DFT results

* GaTe (space group R-3m, rhombohedral): r2SCAN+rVV10 elastic constant C11 77.7 GPa, elastic constant C12 20.6 GPa, elastic constant C13 9.2 GPa, elastic constant C33 30.8 GPa, elastic constant C44 10.1 GPa, elastic constant C14 0.5 GPa
* SrGd₂Co₂O₇ (space group P2₁, monoclinic): r2SCAN+U elastic constant C46 -0.1 GPa
* Ca2Pd3Si (space group R-3m): r2SCAN elastic constant C11 174 GPa, elastic constant C12 64.1 GPa, elastic constant C13 67.5 GPa, elastic constant C33 191 GPa, elastic constant C44 24.4 GPa, elastic constant C14 1.6 GPa
* Zr₄C₂SbAs (space group P-6m2, hexagonal): r2SCAN elastic constant C11 200 GPa, elastic constant C12 134 GPa, elastic constant C13 115 GPa, elastic constant C33 263 GPa, elastic constant C44 116 GPa